HfZr4C4 [I4/m, tetragonal]
functional: MS-PBEl
density of states within about 0.4 eV of the Fermi energy: 0.273 states/eV per atom

ordered BaIn3.5Al0.5 [P-4m2, tetragonal], neutral indium vacancy (site 3 of 5), cell size N_atoms = 30
functional: SOGGA11
density of states within about 0.4 eV of the Fermi energy: 0.344 states/eV per atom

niobium diselenide [P6_3/mmc, hexagonal]
functional: HISS
density of states within about 0.4 eV of the Fermi energy: 0.512 states/eV per atom

Zr3Co2Au [P4/mmm, tetragonal], neutral zirconium-on-cobalt antisite, cell size N_atoms = 24
functional: r2SCAN meta-GGA
density of states within about 0.4 eV of the Fermi energy: 0.798 states/eV per atom
spin polarisation of the electronic states near the Fermi level: 15.61 %
net μ_spin per cell: 8.051 μB
highest spin moment of any atom: 1.363 μB

Ag3Cu [P4/nmm, tetragonal], gold substitutional on copper, 12.5% Au-doped
functional: DFT (PBEsol)
density of states within about 0.4 eV of the Fermi energy: 0.293 states/eV per atom

Pd5Zn6 [C2/m], Ni substituting for Pd (site 3 of 3), 1 in 15
functional: HSEsol
density of states within about 0.4 eV of the Fermi energy: 0.237 states/eV per atom

Ti3VMn4 [P4/mmm, tetragonal]
functional: DFT-LDA
remark: doubtful: the average over energy may be far from the value at the Fermi level itself, and can even change the other way
density of states within about 0.4 eV of the Fermi energy: 0.995 states/eV per atom

YPdAu4 [R3m, rhombohedral], cadmium substitutional on gold (6-fold site), 25% Cd-doped
functional: HSE06 hybrid DFT
density of states within about 0.4 eV of the Fermi energy: 0.355 states/eV per atom